{"compound": "Hf2ZrNbN4", "space_group": "Pmmm", "method": "SevenNet-l3i5 (machine-learned potential)", "atomic volume [Å^3/atom]": 11.7}
{"compound": "Li3InAl2Se6", "space_group": "I-4, #82", "method": "GGA-PBEsol", "atomic volume [Å^3/atom]": 23.8}